First-principles data

1. Ga7 Gd24 O48 Sb1 (space group Cm): r2SCAN density 7.64 g/cm³
2. Co1 Ho1 Si1 (space group Pnma): revTPSS density 8.86 g/cm³, states at Fermi level 0.49 per eV per atom
3. Sc2 Te3 (space group Fddd): r2SCAN density 5.17 g/cm³, energy above competing phases -52 meV/atom, cohesive energy 4.42 eV/atom [observed: Sc2 Te3 (hexagonal): density 5.29 g/cm³ (298 K); Sc2 Te3 (phase not stated): cohesive energy 4.38 eV per atom (heats of formation)]
4. Co10 Cr1 Mn4 Si5 (space group R$\bar{3}$m): r2SCAN density 7.64 g/cm³, energy above competing phases 0 meV/atom, cohesive energy 4.81 eV/atom, states at Fermi level 0.27 per eV per atom
5. Ir2 Mg1 Y2 (space group Immm): r2SCAN density 9.33 g/cm³, energy above competing phases -29 meV/atom, cohesive energy 5.64 eV/atom, states at Fermi level 0.46 per eV per atom
6. Ag1 Cu1 Sn1 Te4 Zn1 (space group I$\bar{4}$): r2SCAN density 5.91 g/cm³, energy above competing phases 5 meV/atom, cohesive energy 2.85 eV/atom
7. Ba1 Ge4 Rh2 S6 (space group Pbca): r2SCAN density 5.27 g/cm³, energy above competing phases 13 meV/atom, cohesive energy 4.43 eV/atom [observed: Ba1 Ge4 Rh2 S6 (orthorhombic): density 5.36 g/cm³ (calculated from X-ray cell)]
8. Al1 Dy2 S1 (space group Cmcm): r2SCANh density 7.02 g/cm³, energy above competing phases 7 meV/atom
9. Al1 As1 Cd1 Se1 (space group R3m): LDA density 5.00 g/cm³, energy above competing phases 1 meV/atom
10. Ge3 Th2 (space group Immm): r2SCAN density 9.32 g/cm³, energy above competing phases 51 meV/atom, cohesive energy 5.41 eV/atom, states at Fermi level 0.25 per eV per atom
11. ecandrewsite (ZnTiO$_3$): rev-vdW-DF2 density 5.14 g/cm³, energy above competing phases 12 meV/atom [observed: density 5.16 g/cm³]
12. Ba1 Bi1 Hg2 (space group Fm$\bar{3}$m): r2SCAN+rVV10 density 10.21 g/cm³, energy above competing phases 31 meV/atom, cohesive energy 2.14 eV/atom, states at Fermi level 0.64 per eV per atom